First-principles data

rhombohedral Ca₂LiOs₃ in R3̄m; DFT-r2SCAN; ρ_calc 10.11 g cm⁻³; energy above the convex hull of competing phases 24 meV/atom; cohesive energy per atom 5.00 eV atom⁻¹; DOS at the Fermi level 0.36 per eV per atom
cubic CaO₆RuSr₂ in Fm3̄m; DFT-PBE; max. atomic moment 0.89 μ_B; μ_0M_s 0.00 T; absolute value of the spin polarization at E_F 0.0 %; ferromagnetic stabilization energy relative to the lowest competing magnetic order -3.5 meV per magnetic atom
trigonal Co₂Ta₂Te₄Ti in P3̄m1; r2SCAN+rVV10; V/N 21 Å^3/atom
triclinic NbP₈Pd in P1̄; DFT-r2SCAN; V/N 19 Å^3/atom
tetragonal Fe₄S₅Zn in P4/n; DFT-r2SCAN; computed minimum direct band gap 0.94 eV
rhombohedral Al₃CrO₆ in R3̄; DFT-PBE; V/N 9 Å^3/atom
tetragonal As₃Mn₂RbZn₂ in P4mm; DFT-HSE06; max. atomic moment 4.24 μ_B; μ_0M_s 0.00 T; ferromagnetic stabilization energy relative to the lowest competing magnetic order -285 meV per magnetic atom
monoclinic F₆RuTl₂ in C2/m; DFT-r2SCAN; V/N 16 Å^3/atom
trigonal Li₅Ni₃Si₄ in P3̄m1; DFT-r2SCAN; E_f -0.4 eV atom⁻¹
rhombohedral barium nitride in R3̄m; rev-vdW-DF2; net magnetization 0.0 μB per atom
Li3CaSiN3 in C2/m; DFT-r2SCAN; E_f -1.1 eV atom⁻¹
monoclinic Fe₃O₈Sr₃ in C2/m; r2SCAN+U+rVV10; V/N 12 Å^3/atom